Relaxed structures from a DFT study of interstitial H in amorphous In-Sc oxide (In:Sc = 5:1)

They can include metastable forms and reference structures, such as a clean host or a free molecule. Learned potentials proposed many of the starting structures, and made any amorphous part.

A periodic cell (HIn50O90Sc10, charge +1), relaxed in r2SCAN:
151
Lattice="12.5214 0 0 0 12.5214 0 0 0 12.5214" pbc="T T T"
O 3.397 8.336 -0.001
O 0.413 3.624 0.227
In 8.812 9.566 0.157
O 3.547 10.984 0.184
O 7.871 5.118 0.435
O 8.533 1.106 0.674
In 2.487 3.592 0.85
O 2.141 5.766 0.921
O 5.507 6.497 0.914
In 11.568 2.067 0.977
O 8.283 7.724 1.046
O 6.364 3.074 1.056
In 9.666 6.014 1.101
Sc 5.351 11.641 1.125
In 12.271 8.524 1.195
O 4.733 1.045 1.308
O 10.044 3.467 1.306
O 5.724 9.5 1.335
O 11.056 12.365 1.435
O 11.86 6.437 1.636
In 3.464 9.47 1.803
H 1.456 11.175 1.856
O 1.423 12.165 1.854
Sc 6.132 4.912 2.035
O 8.905 10.37 2.059
O 1.355 9.384 2.197
In 9.061 12.431 2.344
O 4.086 4.643 2.552
In 6.66 8.094 2.628
O 6.801 12.184 2.593
In 6.465 1.717 2.705
O 2.323 2.579 2.658
In 3.141 0.599 2.858
In 2.827 6.245 2.907
O 4.103 11.203 2.925
O 11.745 1.865 3.077
O 9.582 5.61 3.109
O 3.833 7.979 3.185
O 11.433 8.533 3.314
In 12.235 12.331 3.283
In 9.935 3.336 3.423
O 6.759 6.185 3.414
O 8.658 1.542 3.697
O 6.393 3.495 3.801
In 11.506 6.312 3.775
In 9.666 9.611 3.834
O 4.699 1.287 4.147
In 0.786 2.732 4.203
In 4.138 3.36 4.193
O 1.133 6.723 4.195
O 8.273 8.137 4.227
In 0.846 8.935 4.233
O 11.756 4.25 4.301
In 5.78 11.219 4.257
O 10.324 11.734 4.267
O 1.642 0.68 4.417
O 5.9 9.122 4.608
Sc 8.32 6.087 4.707
O 0.386 10.927 4.673
O 8.987 4.087 5.146
O 2.283 3.883 5.157
Sc 4.198 8.292 5.248
O 7.67 11.143 5.173
O 3.815 6.269 5.314
O 2.483 9.319 5.451
In 8.77 0.363 5.651
O 10.484 6.356 5.675
Sc 7.238 3.248 5.769
O 4.476 11.519 5.937
In 1.853 5.831 6.029
O 9.781 9.412 6.016
In 2.168 11.876 5.956
O 5.065 3.187 6.141
In 7.588 9.227 6.119
In 11.38 10.741 6.134
O 0.019 2.446 6.219
O 6.936 5.31 6.211
In 4.926 1.032 6.336
O 7.012 1.295 6.338
In 10.895 4.258 6.364
O 12.358 8.834 6.506
In 4.876 5.168 6.739
O 9.787 2.149 6.771
O 2.874 1.243 7.075
In 1.736 3.068 7.225
O 0.337 4.956 7.224
In 10.535 7.781 7.196
O 0.285 11.998 7.201
O 10.037 11.999 7.212
O 4.574 8.524 7.288
In 11.505 1.099 7.394
O 8.3 7.485 7.388
In 1.701 9.041 7.439
O 3.061 4.616 7.726
O 2.174 7.108 7.769
O 2.589 10.883 7.82
In 4.808 10.564 8.009
O 6.946 9.959 8.082
O 9.757 4.724 8.166
In 7.63 5.456 8.224
O 7.361 3.294 8.261
O 5.173 0.175 8.452
O 5.409 5.669 8.69
In 9.363 2.635 8.888
In 0.902 5.997 9.021
O 11.471 7.006 8.999
Sc 6.518 1.684 9.097
O 11.45 2.17 9.14
In 4.198 7.44 9.07
In 3.337 1.11 9.158
In 7.946 8.487 9.246
O 9.92 9.278 9.191
In 0.821 11.393 9.165
In 9.561 11.384 9.19
O 8.364 0.625 9.424
O 1.945 2.817 9.383
O 0.841 9.29 9.482
In 3.724 4.316 9.74
O 4.737 2.505 9.815
O 3.984 9.496 9.918
O 11.476 11.68 9.936
O 8.216 6.436 10.035
In 10.269 5.4 10.114
O 2.257 12.336 10.219
O 2.787 6.174 10.267
O 12.464 4.859 10.469
In 11.529 8.509 10.5
In 0.272 2.721 10.647
O 9.489 3.524 10.803
O 5.299 7.286 10.908
O 6.791 1.96 11.145
O 7.399 8.908 11.229
In 2.119 9.34 11.25
O 9.318 11.267 11.438
In 7.79 0.139 11.51
In 5.293 9.438 11.63
O 10.699 6.453 11.837
O 0.6 7.77 11.82
O 6.158 11.454 11.825
O 12.44 1.026 11.91
O 4.12 4.265 11.944
In 7.097 6.771 11.908
O 0.761 10.783 11.962
Sc 11.429 11.603 11.989
O 2.892 1.894 12.14
Sc 4.987 2.363 12.143
Sc 3.894 6.38 12.227
In 2.039 12.516 12.28
Sc 0.21 5.754 12.421
O 10.933 9.435 12.373
In 8.291 3.108 12.484

A periodic cell (HIn50O90Sc10, charge +1), relaxed in HSE06:
151
Lattice="12.5214 0 0 0 12.5214 0 0 0 12.5214" pbc="T T T"
O 3.38 8.319 0.013
In 8.825 9.585 0.146
O 0.396 3.614 0.196
O 3.583 10.977 0.201
O 7.886 5.123 0.441
O 8.315 1.115 0.798
In 2.45 3.579 0.826
O 2.134 5.741 0.912
O 5.498 6.453 0.869
In 11.593 2.059 0.98
O 6.303 3.128 1.001
O 8.288 7.741 1.036
In 9.645 6.037 1.126
In 12.285 8.507 1.165
Sc 5.375 11.606 1.164
O 4.772 1.016 1.297
O 10.02 3.373 1.329
O 5.715 9.46 1.363
O 11.028 12.389 1.439
O 11.896 6.451 1.641
In 3.458 9.464 1.804
H 1.459 11.184 1.848
O 1.426 12.169 1.847
Sc 6.12 4.924 2.032
O 8.913 10.36 2.061
O 1.341 9.389 2.178
In 9.05 12.416 2.377
In 6.476 1.699 2.599
O 2.352 2.589 2.649
O 4.1 4.691 2.603
In 6.717 8.116 2.646
O 6.789 12.16 2.66
In 3.157 0.593 2.849
In 2.792 6.248 2.881
O 4.106 11.193 2.93
O 11.799 1.856 3.067
O 9.623 5.613 3.106
O 3.768 7.981 3.197
O 11.45 8.521 3.313
In 12.228 12.326 3.276
In 9.959 3.304 3.431
O 6.808 6.197 3.384
O 8.707 1.516 3.749
O 6.426 3.455 3.72
In 11.539 6.292 3.767
In 9.708 9.6 3.825
O 4.695 1.301 4.133
In 0.809 2.718 4.21
In 4.126 3.346 4.16
O 1.136 6.722 4.203
O 8.289 8.159 4.228
In 0.843 8.955 4.208
O 11.758 4.226 4.309
In 5.769 11.205 4.29
O 10.316 11.707 4.255
O 1.669 0.671 4.403
O 5.896 9.109 4.645
Sc 8.354 6.09 4.691
O 0.361 10.939 4.668
O 2.287 3.887 5.147
O 8.995 4.093 5.114
Sc 4.167 8.297 5.232
O 7.632 11.164 5.252
O 3.817 6.296 5.362
O 2.464 9.349 5.412
Sc 7.219 3.26 5.649
In 8.754 0.366 5.669
O 10.505 6.356 5.665
O 4.47 11.551 5.943
In 1.854 5.816 6.028
O 9.796 9.42 6.008
In 2.169 11.905 5.957
O 5.082 3.214 6.076
In 7.612 9.232 6.121
O 0.069 2.419 6.216
O 6.966 5.296 6.193
In 11.386 10.752 6.15
In 4.947 1.054 6.318
O 7.025 1.347 6.339
In 10.883 4.266 6.363
O 12.365 8.878 6.56
In 4.894 5.169 6.728
O 9.825 2.199 6.791
O 2.906 1.267 7.07
In 1.754 3.075 7.22
O 0.329 4.93 7.219
In 10.551 7.786 7.172
O 0.283 12.022 7.206
O 10.046 12.027 7.219
O 4.368 8.571 7.309
In 11.514 1.125 7.377
O 8.339 7.491 7.392
In 1.77 9.031 7.408
O 3.095 4.588 7.717
O 2.079 7.075 7.741
O 2.582 10.906 7.801
In 4.787 10.578 8.006
O 6.851 9.85 8.059
O 9.771 4.734 8.186
In 7.64 5.451 8.211
O 5.179 0.187 8.447
O 7.37 3.31 8.356
O 5.435 5.733 8.64
In 9.363 2.649 8.899
In 0.835 6.019 9.005
O 11.429 7.059 9.025
In 3.347 1.118 9.139
Sc 6.518 1.698 9.122
In 4.211 7.45 9.083
In 0.859 11.391 9.136
O 11.413 2.069 9.186
In 7.951 8.484 9.245
O 9.874 9.345 9.214
In 9.606 11.444 9.228
O 1.926 2.812 9.379
O 8.363 0.618 9.454
O 0.905 9.298 9.466
In 3.669 4.309 9.733
O 4.722 2.519 9.814
O 3.993 9.506 9.949
O 8.205 6.437 10.033
O 11.527 11.513 9.973
In 10.234 5.413 10.136
O 2.798 6.195 10.231
O 2.242 12.379 10.205
O 12.452 4.852 10.44
In 11.567 8.649 10.427
In 0.248 2.71 10.629
O 9.472 3.516 10.819
O 5.304 7.3 10.914
O 6.765 1.932 11.155
O 7.42 8.902 11.231
In 2.128 9.308 11.246
In 7.774 0.142 11.549
O 9.349 11.338 11.497
In 5.304 9.427 11.643
O 0.561 7.766 11.777
O 12.428 1.018 11.904
O 4.046 4.256 11.914
O 10.696 6.337 11.897
In 7.097 6.77 11.911
O 6.209 11.397 11.883
O 0.8 10.764 11.984
Sc 11.467 11.598 12.018
Sc 4.965 2.37 12.13
O 2.898 1.863 12.18
Sc 3.884 6.37 12.206
In 2.077 12.482 12.271
Sc 0.171 5.75 12.399
O 10.939 9.428 12.359
In 8.272 3.114 12.494

A periodic cell (HIn50O90Sc10, charge -1), relaxed in r2SCAN:
151
Lattice="12.5214 0 0 0 12.5214 0 0 0 12.5214" pbc="T T T"
In 8.809 9.594 0.14
O 0.431 3.645 0.239
O 3.523 10.973 0.19
O 7.961 5.143 0.415
In 2.51 3.617 0.82
O 2.167 5.783 0.814
O 5.556 6.519 0.842
O 8.171 1.133 0.854
O 6.284 3.191 0.947
In 11.697 2.03 1.012
O 8.285 7.754 1.039
In 9.696 6.115 1.101
Sc 5.351 11.634 1.099
O 4.773 1.049 1.224
In 12.319 8.664 1.23
O 10.056 3.326 1.319
O 5.764 9.527 1.285
O 10.874 12.512 1.25
O 11.857 6.491 1.6
O 1.4 0.113 1.762
In 3.499 9.479 1.816
Sc 6.094 4.95 2.021
O 8.91 10.373 2.042
H 12.212 10.381 1.986
O 1.65 8.551 2.312
In 9.041 12.424 2.405
In 6.466 1.705 2.518
O 4.073 4.846 2.575
In 6.558 8.087 2.642
O 6.773 12.146 2.614
O 2.432 2.706 2.689
In 2.749 6.513 2.749
In 3.126 0.619 2.813
O 4.094 11.207 2.91
In 12.292 12.086 2.979
O 11.774 1.726 3.112
O 9.637 5.586 3.085
O 4.199 7.958 3.138
In 9.987 3.255 3.417
O 6.828 6.173 3.388
O 11.463 8.405 3.435
O 6.432 3.469 3.659
O 8.669 1.5 3.818
In 11.565 6.241 3.761
In 9.724 9.539 3.764
O 4.746 1.307 4.075
In 4.069 3.402 4.085
O 10.43 11.599 4.137
In 0.8 2.629 4.214
O 1.163 6.628 4.239
O 8.281 8.142 4.214
O 11.781 4.181 4.282
In 0.847 8.864 4.294
In 5.772 11.273 4.268
O 1.819 0.748 4.487
O 0.545 10.926 4.635
Sc 8.388 6.092 4.669
O 5.97 9.199 4.668
O 9.025 4.059 5.109
O 2.268 3.824 5.203
O 7.652 11.256 5.247
Sc 4.293 8.259 5.258
O 3.885 6.28 5.364
O 2.546 9.17 5.441
Sc 7.215 3.255 5.568
O 10.517 6.321 5.68
In 8.719 0.442 5.767
O 4.476 11.562 5.939
O 5.067 3.223 5.996
In 1.929 5.79 6.019
O 9.815 9.428 5.99
In 11.413 10.788 6.011
In 2.18 11.898 5.961
In 7.644 9.293 6.106
O 12.518 2.434 6.25
O 6.993 5.266 6.163
In 4.886 1.091 6.283
In 10.928 4.231 6.365
O 6.968 1.401 6.498
O 12.383 8.862 6.47
In 4.93 5.143 6.729
O 9.785 2.142 6.819
O 2.894 1.262 7.129
In 1.733 3.063 7.235
O 0.377 4.952 7.231
In 10.562 7.798 7.16
O 0.29 11.991 7.19
O 10.056 11.99 7.167
O 4.69 8.564 7.292
In 11.506 1.081 7.441
O 8.316 7.493 7.359
In 1.715 9.038 7.425
O 3.109 4.596 7.712
O 2.221 7.113 7.755
O 2.599 10.874 7.795
In 4.844 10.596 8.003
O 7.043 10.028 8.099
O 9.798 4.728 8.164
In 7.675 5.462 8.184
O 7.391 3.36 8.399
O 5.168 0.161 8.464
O 5.454 5.695 8.654
In 9.373 2.655 8.923
Sc 6.552 1.682 9.009
In 0.927 6.018 9.003
O 11.502 7.019 8.964
In 4.228 7.455 9.031
O 11.473 2.236 9.128
In 9.523 11.365 9.146
In 3.351 1.108 9.2
In 7.972 8.484 9.222
O 9.941 9.277 9.162
In 0.817 11.385 9.168
O 8.38 0.629 9.394
O 1.959 2.838 9.391
O 0.859 9.284 9.463
In 3.735 4.324 9.715
O 4.77 2.518 9.762
O 4.001 9.511 9.896
O 11.446 11.734 9.869
O 8.249 6.443 10.01
In 10.296 5.405 10.108
O 2.815 6.204 10.231
O 2.266 12.314 10.231
O 12.497 4.899 10.473
In 11.537 8.488 10.503
In 0.286 2.757 10.655
O 9.549 3.525 10.841
O 5.344 7.297 10.853
O 6.829 1.981 11.092
O 7.425 8.918 11.202
In 2.149 9.375 11.249
O 9.287 11.324 11.416
In 7.76 0.171 11.523
In 5.317 9.43 11.606
O 12.446 1.042 11.831
O 10.713 6.509 11.792
O 0.625 7.825 11.84
O 6.136 11.458 11.78
O 4.133 4.3 11.878
In 7.142 6.777 11.886
O 0.741 10.787 11.908
Sc 11.408 11.627 11.93
O 2.917 1.936 12.078
Sc 4.998 2.391 12.06
Sc 3.928 6.396 12.163
In 2.01 0.014 12.31
O 10.898 9.441 12.289
Sc 0.233 5.822 12.415
In 8.306 3.124 12.5
O 3.456 8.351 12.492

A periodic cell (HIn50O90Sc10, charge -1), relaxed in HSE06:
151
Lattice="12.5214 0 0 0 12.5214 0 0 0 12.5214" pbc="T T T"
In 8.817 9.599 0.125
O 0.399 3.639 0.209
O 3.563 10.965 0.202
O 7.961 5.144 0.422
In 2.46 3.604 0.794
O 2.158 5.764 0.819
O 5.548 6.483 0.82
O 8.15 1.143 0.88
O 6.252 3.207 0.913
In 11.673 2.026 1.006
O 8.285 7.761 1.021
In 9.679 6.128 1.117
Sc 5.368 11.611 1.129
O 4.784 1.024 1.211
In 12.339 8.651 1.194
O 10.036 3.288 1.347
O 5.757 9.499 1.309
O 10.874 12.508 1.268
O 11.876 6.519 1.6
O 1.433 0.048 1.775
In 3.503 9.478 1.819
Sc 6.095 4.947 2.022
H 12.167 10.346 1.968
O 8.915 10.376 2.03
O 1.65 8.568 2.301
In 9.04 12.42 2.422
In 6.439 1.701 2.473
O 4.095 4.873 2.624
O 2.419 2.716 2.665
In 2.741 6.516 2.732
In 6.565 8.084 2.654
O 6.774 12.157 2.653
In 3.135 0.618 2.812
O 4.114 11.204 2.919
In 12.292 12.076 2.963
O 11.815 1.72 3.092
O 9.665 5.611 3.084
O 4.184 7.954 3.143
In 10.003 3.229 3.43
O 6.855 6.179 3.371
O 11.474 8.395 3.462
O 6.507 3.449 3.595
In 9.745 9.527 3.742
In 11.589 6.237 3.751
O 8.752 1.464 3.863
O 4.733 1.355 4.049
In 4.029 3.409 4.07
O 10.457 11.554 4.117
In 0.803 2.63 4.213
O 1.176 6.627 4.232
O 8.282 8.16 4.208
O 11.779 4.173 4.281
In 0.841 8.886 4.272
In 5.777 11.257 4.29
O 1.858 0.782 4.496
O 0.554 10.951 4.63
Sc 8.413 6.098 4.652
O 5.964 9.193 4.71
O 9.041 4.065 5.09
O 2.255 3.834 5.2
Sc 4.273 8.258 5.25
O 7.633 11.276 5.3
O 3.885 6.294 5.409
O 2.53 9.17 5.401
Sc 7.212 3.276 5.495
O 10.538 6.323 5.676
In 8.699 0.459 5.805
O 5.076 3.257 5.933
O 4.473 11.606 5.931
In 1.925 5.792 6.015
O 9.825 9.435 5.978
In 11.417 10.8 6.004
In 2.172 11.931 5.956
In 7.667 9.3 6.103
O 7.021 5.255 6.157
In 4.892 1.125 6.259
O 0.01 2.442 6.252
In 10.923 4.249 6.361
O 6.961 1.455 6.476
O 12.393 8.906 6.497
In 4.946 5.144 6.73
O 9.785 2.161 6.839
O 2.919 1.291 7.129
In 10.575 7.811 7.134
In 1.741 3.074 7.228
O 0.377 4.94 7.226
O 0.283 12.022 7.186
O 10.066 12.005 7.174
O 4.501 8.601 7.308
In 11.504 1.107 7.416
O 8.357 7.497 7.366
In 1.772 9.031 7.391
O 3.141 4.566 7.716
O 2.145 7.087 7.737
O 2.588 10.894 7.767
In 4.829 10.606 7.993
O 6.945 9.926 8.063
O 9.81 4.724 8.179
In 7.684 5.462 8.181
O 5.171 0.166 8.469
O 7.391 3.37 8.492
O 5.495 5.769 8.604
In 9.367 2.66 8.937
In 0.874 6.035 8.99
O 11.469 7.058 8.977
In 4.239 7.458 9.046
Sc 6.542 1.693 9.053
In 0.85 11.387 9.131
In 3.355 1.103 9.187
O 11.437 2.15 9.166
In 7.981 8.488 9.218
O 9.912 9.334 9.171
In 9.587 11.419 9.187
O 8.378 0.621 9.41
O 1.932 2.823 9.388
O 0.901 9.299 9.447
In 3.654 4.297 9.729
O 4.745 2.523 9.776
O 4.005 9.515 9.925
O 11.506 11.631 9.918
O 8.247 6.449 10.011
In 10.267 5.41 10.124
O 2.824 6.212 10.204
O 2.251 12.338 10.226
O 12.488 4.889 10.446
In 11.572 8.584 10.44
In 0.256 2.739 10.646
O 9.531 3.518 10.854
O 5.342 7.301 10.867
O 6.796 1.938 11.112
O 7.432 8.913 11.195
In 2.158 9.35 11.241
O 9.315 11.358 11.447
In 7.764 0.165 11.551
In 5.321 9.424 11.619
O 12.443 1.033 11.85
O 10.712 6.41 11.84
O 0.601 7.812 11.796
O 6.191 11.414 11.837
O 4.068 4.288 11.867
In 7.139 6.777 11.887
O 0.777 10.754 11.952
Sc 11.443 11.607 11.968
O 2.91 1.912 12.106
Sc 4.972 2.389 12.059
Sc 3.921 6.388 12.154
O 10.898 9.418 12.258
In 2.034 12.505 12.318
Sc 0.197 5.819 12.399
In 8.293 3.132 12.513
O 3.445 8.339 12.501

A periodic cell (HIn50O90Sc10, charge +1), relaxed in r2SCAN:
151
Lattice="12.5214 0 0 0 12.5214 0 0 0 12.5214" pbc="T T T"
O 3.413 8.316 0.01
O 3.519 10.959 0.141
O 0.44 3.58 0.202
In 8.806 9.541 0.159
O 7.873 5.077 0.423
O 8.458 1.071 0.714
H 0.975 10.544 0.664
In 2.515 3.589 0.837
O 2.154 5.745 0.89
O 5.545 6.509 0.914
In 11.643 2.04 1.004
O 6.362 3.064 1.039
O 8.308 7.686 1.038
In 9.67 5.927 1.114
Sc 5.336 11.627 1.117
In 12.187 8.384 1.175
O 4.721 1.03 1.251
O 10.057 3.411 1.318
O 5.717 9.491 1.331
O 11.022 12.347 1.427
O 11.891 6.331 1.651
O 1.4 0.009 1.764
In 3.402 9.502 1.795
Sc 6.15 4.901 2.032
O 1.29 9.293 2.099
O 8.887 10.351 2.052
In 9.056 12.41 2.386
O 4.125 4.694 2.553
In 6.667 8.076 2.602
O 6.78 12.16 2.59
In 6.45 1.694 2.67
O 2.388 2.68 2.706
In 3.098 0.61 2.829
In 2.808 6.248 2.879
O 4.079 11.203 2.904
O 11.736 1.835 3.102
O 9.584 5.578 3.121
O 3.76 8.007 3.182
In 12.349 12.288 3.18
O 11.425 8.476 3.303
In 9.946 3.287 3.44
O 6.766 6.175 3.415
O 8.636 1.512 3.745
O 6.407 3.469 3.778
In 11.51 6.283 3.787
In 9.678 9.584 3.811
O 4.692 1.271 4.118
In 0.79 2.723 4.203
In 4.121 3.356 4.157
O 1.135 6.714 4.198
O 8.27 8.127 4.214
In 0.874 8.921 4.159
In 5.757 11.208 4.241
O 10.351 11.69 4.232
O 11.762 4.235 4.303
O 1.65 0.694 4.443
O 5.894 9.11 4.591
O 0.416 10.901 4.622
Sc 8.323 6.072 4.707
O 2.284 3.873 5.186
O 9 4.072 5.153
Sc 4.19 8.286 5.228
O 7.642 11.15 5.184
O 3.819 6.27 5.32
O 2.474 9.33 5.428
In 8.736 0.347 5.689
Sc 7.24 3.223 5.739
O 10.493 6.354 5.684
O 4.467 11.513 5.926
In 2.187 11.844 5.918
In 1.86 5.82 6.033
O 9.78 9.4 5.995
O 5.061 3.177 6.104
In 7.593 9.215 6.093
In 11.384 10.736 6.069
O 0.008 2.487 6.228
O 6.945 5.274 6.198
In 4.896 1.031 6.323
O 6.983 1.288 6.433
In 10.911 4.273 6.365
O 12.356 8.863 6.557
In 4.882 5.148 6.726
O 9.746 2.117 6.762
O 2.871 1.219 7.106
O 0.284 12.006 7.144
In 1.756 3.054 7.227
O 0.342 4.966 7.238
In 10.541 7.791 7.199
O 10.055 11.969 7.211
In 11.49 1.099 7.312
O 4.517 8.534 7.278
O 8.305 7.46 7.374
In 1.734 9.03 7.418
O 3.076 4.603 7.738
O 2.173 7.099 7.774
O 2.589 10.888 7.809
In 4.816 10.555 8.004
O 6.928 9.917 8.056
O 9.787 4.698 8.175
In 7.646 5.436 8.21
O 7.38 3.291 8.282
O 5.148 0.136 8.474
O 5.43 5.673 8.667
In 9.371 2.612 8.895
Sc 6.528 1.654 9.042
In 0.898 6.007 9.032
O 11.478 7.036 9.025
O 11.42 2.007 9.149
In 4.211 7.42 9.058
In 0.842 11.417 9.073
In 3.324 1.073 9.201
In 7.934 8.465 9.228
O 9.892 9.273 9.166
In 9.601 11.378 9.193
O 8.375 0.585 9.419
O 1.929 2.778 9.379
O 0.921 9.325 9.514
In 3.728 4.298 9.741
O 4.748 2.486 9.776
O 4.016 9.478 9.916
O 8.232 6.42 10.027
O 11.546 11.391 10.011
In 10.273 5.406 10.12
O 2.795 6.168 10.266
O 2.204 12.297 10.279
O 12.459 4.823 10.442
In 11.564 8.624 10.442
In 0.236 2.688 10.617
O 9.529 3.499 10.808
O 5.321 7.27 10.899
O 6.814 1.956 11.107
O 7.419 8.892 11.22
In 2.185 9.305 11.223
In 7.765 0.126 11.508
O 9.32 11.281 11.45
In 5.318 9.406 11.641
O 0.579 7.758 11.779
O 6.152 11.427 11.818
O 12.363 0.988 11.854
O 4.175 4.281 11.924
O 10.717 6.365 11.887
In 7.124 6.745 11.901
Sc 11.335 11.624 12.032
O 2.925 1.959 12.055
Sc 5.021 2.371 12.108
Sc 3.927 6.368 12.226
O 0.783 10.711 12.235
In 2.087 0.079 12.338
Sc 0.213 5.71 12.388
O 10.923 9.422 12.37
In 8.315 3.069 12.481

A periodic cell (HIn50O90Sc10, charge +1), relaxed in HSE06:
151
Lattice="12.5214 0 0 0 12.5214 0 0 0 12.5214" pbc="T T T"
O 3.393 8.292 0.032
In 8.81 9.562 0.14
O 0.411 3.566 0.172
O 3.597 10.951 0.165
O 7.886 5.083 0.424
H 1.014 10.484 0.642
O 8.32 1.086 0.807
In 2.459 3.563 0.82
O 2.142 5.714 0.885
O 5.535 6.459 0.874
In 11.634 2.033 1
O 6.31 3.111 0.993
O 8.318 7.7 1.02
In 9.649 5.945 1.134
In 12.185 8.371 1.149
O 4.766 0.996 1.244
Sc 5.386 11.59 1.166
O 10.036 3.353 1.34
O 5.712 9.443 1.366
O 11.012 12.349 1.441
O 1.425 0.015 1.744
O 11.921 6.345 1.651
In 3.412 9.5 1.793
Sc 6.142 4.911 2.033
O 1.278 9.32 2.047
O 8.887 10.342 2.048
In 9.056 12.399 2.42
In 6.453 1.681 2.584
O 4.141 4.747 2.621
In 6.748 8.097 2.614
O 2.4 2.69 2.7
O 6.782 12.147 2.663
In 3.117 0.604 2.821
In 2.773 6.25 2.847
O 4.095 11.195 2.917
O 11.782 1.829 3.086
O 9.629 5.596 3.12
O 3.655 8.022 3.208
In 12.366 12.288 3.158
O 11.454 8.472 3.296
In 9.978 3.261 3.445
O 6.828 6.189 3.381
O 6.446 3.44 3.697
O 8.685 1.498 3.787
In 11.545 6.27 3.78
In 9.727 9.582 3.797
O 4.683 1.299 4.1
In 4.107 3.355 4.138
In 0.898 8.95 4.101
In 0.808 2.71 4.212
O 1.141 6.722 4.202
O 8.291 8.155 4.208
O 10.334 11.669 4.223
O 11.775 4.218 4.307
In 5.752 11.192 4.283
O 1.669 0.68 4.427
O 5.886 9.095 4.639
O 0.382 10.905 4.602
Sc 8.365 6.077 4.693
O 9.028 4.076 5.12
O 2.285 3.88 5.187
Sc 4.154 8.297 5.217
O 7.603 11.171 5.274
O 3.825 6.301 5.383
O 2.451 9.384 5.389
Sc 7.233 3.235 5.607
In 8.728 0.357 5.709
O 10.53 6.355 5.678
O 4.458 11.555 5.932
In 2.185 11.869 5.924
O 5.082 3.21 6.039
In 1.861 5.816 6.028
O 9.802 9.406 5.976
In 7.623 9.219 6.094
In 11.396 10.745 6.083
O 0.045 2.465 6.229
O 6.991 5.248 6.158
In 4.919 1.063 6.303
O 6.992 1.347 6.405
In 10.91 4.274 6.361
In 4.911 5.15 6.728
O 12.362 8.924 6.656
O 9.772 2.142 6.778
O 2.901 1.255 7.096
In 1.77 3.071 7.223
O 0.347 4.936 7.234
In 10.563 7.804 7.175
O 0.286 12.025 7.159
O 10.065 11.985 7.22
In 11.497 1.113 7.307
O 4.275 8.603 7.302
O 8.359 7.469 7.367
In 1.816 9.022 7.392
O 2.077 7.062 7.745
O 3.14 4.559 7.765
O 2.584 10.924 7.805
O 6.821 9.791 8.027
In 4.793 10.572 7.999
O 9.803 4.698 8.183
In 7.67 5.443 8.177
O 7.378 3.314 8.4
O 5.157 0.147 8.473
O 5.537 5.85 8.55
In 9.359 2.622 8.898
In 0.815 6.045 9.012
O 11.424 7.08 9.049
Sc 6.513 1.683 9.091
In 4.231 7.424 9.066
In 0.865 11.39 9.066
In 3.328 1.059 9.169
O 11.379 1.943 9.17
In 7.93 8.453 9.222
O 9.833 9.338 9.188
In 9.642 11.432 9.226
O 8.366 0.58 9.446
O 1.887 2.764 9.385
O 0.969 9.305 9.492
O 4.707 2.488 9.799
In 3.55 4.229 9.795
O 8.233 6.422 10.024
O 4.015 9.473 9.953
O 11.584 11.263 10.036
In 10.236 5.41 10.135
O 2.797 6.189 10.236
O 2.166 12.356 10.266
O 12.45 4.819 10.416
In 11.568 8.742 10.381
In 0.178 2.673 10.603
O 9.518 3.485 10.821
O 5.317 7.274 10.914
O 6.785 1.926 11.13
O 7.427 8.882 11.219
In 2.169 9.193 11.206
In 7.77 0.134 11.543
O 9.361 11.344 11.493
O 0.532 7.744 11.741
In 5.319 9.401 11.656
O 12.288 0.991 11.843
O 4.078 4.263 11.91
O 10.711 6.264 11.929
In 7.122 6.743 11.897
O 6.237 11.364 11.894
O 2.929 1.92 12.102
Sc 4.996 2.369 12.108
Sc 11.371 11.625 12.059
Sc 3.926 6.352 12.209
O 0.837 10.688 12.218
In 2.165 0.014 12.337
Sc 0.178 5.697 12.372
O 10.924 9.417 12.361
In 8.298 3.078 12.49
